First-principles data

compound	system	theory	remark	highest filled level relative to the wurtzite phase's (aligned at the anions) [eV]	lowest empty level relative to the wurtzite phase's (aligned at the anions) [eV]
vacancy-compensated Zn-doped zinc-blende GaN (18.8% of cation sites substituted, 6.25% of N sites vacant)	stress-free, one quasi-random Ga39Zn9N45 cell	HSE06 on r²SCAN+rVV10 geometries	not checked against measurements	-0.11	0.01